{"formula": "triclinic Cl2 O3 Rb1 Se1 Y1", "sg": "P-1", "xc": "r2SCAN", "remark": "without LO-TO splitting", "top optical phonon [cm-1]": 862}